Simulation summary

| formula | space group | method | result |
|---|---|---|---|
| K2Cu4Am4S9 (potassium copper americium sulfide) | C2/m, No. 12 | DFT-r2SCAN | ρλ product along the least favorable axis 117 ×10⁻¹⁶ Ω m²; transport spin polarization P_t 100 % |
| Mn4Co2GeSi | P-4m2, No. 115 | DFT-r2SCAN | compression modulus 136 GPa |